Compound  Symmetry  System  Functional  Result
ZrGeC2  P3m1  on the lattice of ZrSiC2  DD-RSH-CAM  calculated E$_g$ 1.66 eV
zinc-blende BeS  F-43m  -  DFT (PBEsol)  energy relative to wurtzite -5.78 meV atom⁻¹
monoclinic Cd$_3$PbSe$_2$Te$_2$  Cm  -  hybrid DFT (HSE06)  calculated E$_g$ 1.54 eV
half-Heusler GaPtTa  -  -1% uniaxial deformation along [110]  DFT (r2SCAN)  density 13.62 g/cm3; average nearest-neighbour interatomic distance 2.599 Å; shortest Pt nearest-neighbour distance 2.599 Å; d$_{max}$ from Pt to its first coordination shell 2.609 Å; strain averaged over the two transverse directions 0.323 %